First-principles data

With rev-vdW-DF2, we obtain for CuBiNCl (R3m) a D_calc of 7.555 g/cc, an average nearest-neighbor distance ⟨d_NN⟩ of 2.371 Å, a lattice constant a of 3.537 Å, a cell parameter along the c axis of 19.59 Å and a mean bond length between the Cl site and its 3 nearest neighbours of 2.403 Å.
With DFT-PBE, we obtain for Ba2TiSnO6 (P4/mmm) (-1.2% uniaxial strain along [001]) an electron band mass of 0.39 m_0.
Calculations on IrSi2 (Fm-3m) with WC yield a density of electronic states g(E) within roughly 0.2 eV on either side of the Fermi level of 0.346 states/eV per atom and a Fermi velocity averaged over the Fermi surface of 8.128 10⁵ m/s.
Calculations on CTiO4 (Cmmm) with MACE-MPA-0 (machine-learned potential) (remark: without LO-TO splitting) yield a maximum zone-center phonon frequency (no LO-TO splitting) of 823 1/cm.
With DFT-PBE, we obtain for BaAg2Se2 (I4/mmm) a D_calc of 6.647 g/cc, an average nearest-neighbor distance ⟨d_NN⟩ of 2.928 Å, a lattice constant a of 4.245 Å, a cell parameter along the c axis of 14.17 Å and a mean bond length between the Ag site and its 4 nearest neighbours of 2.795 Å.
Calculations on Sn2GeSiO6 (R3) with MACE-MPA-0 (machine-learned potential) yield a lowest ω_opt(Γ) (< 0 if imaginary) of 101.4 1/cm.
With DFT (LDA), we obtain for Hf3Zr2N5 (R-3m) an E_f of -2.20 eV atom⁻¹.
Calculations on HgTe (P3221) (+2.25% biaxial strain in the (0001) plane, other dimensions held) with PBE+D3 yield an E_strain of 8.305 meV per atom and an average in-plane stress (tensile positive) of 1.751 GPa.